DFT results

ZrSr6O8 (Fm-3m, No. 225); DFT (PBEsol); bulk modulus B 93 GPa
ordered SrMg0.5Zn0.5 (110) (Fm-3m, No. 225), 5.6 Å thick; DFT (r2SCAN); surface formation energy 0.49 J m⁻²
Zr2SSeTe2 (Pm), sheet, 1 layer; rVV10; cleavage energy 0.39 J m⁻²
TaAs2 (I4/mmm), (100) surface, 10.2 Å film; DFT (PBEsol); work function φ 4.40 eV
SrRhPdP2 (I-4m2), (100) surface, 6.2 Å film; hybrid DFT (HSE06); density of states N(E) averaged over approximately EF ± 0.2 eV 0.326 states/eV per atom
CuSO4 (101) (P-42c, No. 112), 11.8 Å thick; DFT (PBEsol) (remark: doubtful); net magnetic moment μ 0.14 μB/atom
Ta2Nb3VGe4 (Amm2); DFT (r2SCAN); computed band gap 0.00 eV
Fe2LuSi2 (I4/mmm, No. 139); DFT (r2SCAN); density of states N(E) averaged over approximately EF ± 0.4 eV 0.856 states/eV per atom
AuNaI4O12 (P1, No. 1), Zr on the I site (site 2 of 4), 1 out of 8; hybrid DFT (HSE06); unit cell dimension a 5.672 Å; b 6.918 Å; c-axis lattice parameter 8.034 Å; avg. dopant–NN distance (3 neighbors) 2.005 Å; change in average atomic volume -5.858 %
AlPt5P (P4/mmm); DFT (PBEsol); computed band gap 0.00 eV
Bi2Sb2AsP3 (Cm, No. 8); DFT (r2SCAN); atomic volume 25.9 Å3/atom
CdLiAgSiSe3S (P1, No. 1); hybrid DFT (HSE06); formation enthalpy -0.74 eV/atom
NiCoY2B2N2 (P-4m2, No. 115), Cd on the Co site, 1 out of 4; hybrid DFT (HSE06); density of states N(E) averaged over approximately EF ± 0.4 eV 0.261 states/eV per atom
InZn3Ca4 (100) (I4/mmm, No. 139), 7.8 Å thick; DFT (PBEsol); density of states N(E) averaged over approximately EF ± 0.2 eV 0.864 states/eV per atom
wolframite-type WNiO4, Sc on the W site, 1 out of 4; DFT (r2SCAN) (remark: not the ground state); computed E_gap (HOMO-LUMO) 0.097 eV
SrZn2F6 (P-31m), (11-20) surface, 8.0 Å film; HISS; computed band gap 7.64 eV